We ran HSE06 on r2SCAN geometries on an O atom (bonded to 2 Ga and 1 Zn; to 2 Ga and 2 Zn without the defect; 2.44 Å from the defect) at an O vacancy holding two H (charge +2; as one H on metal and a hydroxyl; the missing O was bonded to 2 Ga and 1 Zn; nearest metals Ga at 1.7 Å, Ga at 1.9 Å, In at 4.0 Å, Ga at 4.0 Å and Zn at 4.2 Å) in low-density amorphous InGaZnO4 (5.24 g/cm³) (remark: such values missed their lab check; a learned potential made the glass; the sign means little, as η is near 1) and found that its electric quadrupole coupling constant C_Q of the O-17 nucleus is -4.65 MHz.